## YCoIn2 (Cmcm)
r2SCAN results
total magnetic moment per atom: 0.00 μB per atom

## Zr3PdPt2Zn2In (Amm2)
r2SCAN results
Pd–Zn nearest-neighbor distance: 2.58 Å
Pd–In nearest-neighbor distance: 2.68 Å
Pt–Zn nearest-neighbor distance: 2.69 Å
Zr–Pd nearest-neighbor distance: 2.75 Å
Zr–Pt nearest-neighbor distance: 2.75 Å

## SrCrF<sub>6</sub> (Fm-3m, No. 225)
r²SCAN+U results
Cr–F nearest-neighbor distance: 1.82 Å
Sr–F nearest-neighbor distance: 2.41 Å

## Na<sub>5</sub>PuO<sub>6</sub> (C2/m, No. 12)
r2SCAN results
effective mass of holes at 29° to the c-axis: 2.3 m_0
hole effective mass m<sub>h</sub>* at 29° from the (100) normal: 7.8 m_0
m*<sub>h</sub>,b: 9.0 m_0

## LaIrSi (P2<sub>1</sub>/c, No. 14)
r2SCAN results
real dielectric function ε<sub>1</sub>(633 nm): 8.6
imaginary part of the relative permittivity at 633 nm: 18

## Sr<sub>4</sub>Pt<sub>2</sub>Al<sub>3</sub> (C2/m, No. 12)
r2SCAN results
B<sub>0</sub>: 38 GPa

## KNa<sub>2</sub>Np<sub>3</sub>Se<sub>6</sub> (C2/m, No. 12)
r²SCAN+rVV10 results
Np–Se nearest-neighbor distance: 2.92 Å
Na–Se nearest-neighbor distance: 3.09 Å
K–Se nearest-neighbor distance: 3.16 Å

## Ag3Br4 (I41/amd)
r²SCAN+rVV10 results
interband ε<sub>2</sub> at 0.5 eV: 2.7
interband ε<sub>2</sub> at 0.75 eV: 2.8
interband ε<sub>2</sub> at 1 eV: 6.7
interband ε<sub>2</sub> at 1.25 eV: 2.9
interband ε<sub>2</sub> at 1.5 eV: 1.5
interband ε<sub>2</sub> at 2 eV: 1.2